{"compound": "NbPt8", "space_group": "I4/mmm", "method": "PET-OMat-S (machine-learned potential)", "bulk modulus [GPa]": 247}
{"compound": "monoclinic MnRu₅Sn₆", "space_group": "C2/m", "method": "DFT (PBEsol)", "magnetic moment [μB/atom]": 0.41}
{"compound": "tetragonal Fe₅Pt₄Co", "space_group": "P4/mmm", "method": "HSE06 hybrid DFT", "density of states within about 0.2 eV of the Fermi level [states/eV per atom]": 0.408, "spin polarisation near the Fermi level [%]": -53.39, "largest spin moment on one atom [μB]": 3.560}
{"compound": "triclinic C₆H₁₂Se₂", "space_group": "P1̄", "method": "HSE06+D3(BJ)", "volume [Å³/atom]": 10.4}